When CuHfSe3Tl (Cmcm, No. 63) is calculated with r2SCAN+SOC (remark: The undoped crystal's own electrons and holes change the coefficient by 10 μV/K or more up to 10¹⁸ per cm³ at 600 K and up to 10¹⁹ at 900 K, and the second set's often at heavier doping and lower temperature too. Those values hang on the gap, and on giving electrons and holes the same relaxation time. r2SCAN usually makes a gap too narrow. HSE06 gives these bands a gap of 1.19 eV), the thermopower S (undoped, a direction, 600 K) is -83 μV/K, the thermopower S (undoped, a direction, 900 K) is -91 μV/K, the S_b (undoped, 600 K) is -740 μV/K, the S_b (undoped, 900 K) is -559 μV/K, the c-axis Seebeck coefficient α_c (undoped, T = 600 K) is 520 μV/K and the c-axis Seebeck coefficient α_c (undoped, T = 900 K) is 398 μV/K.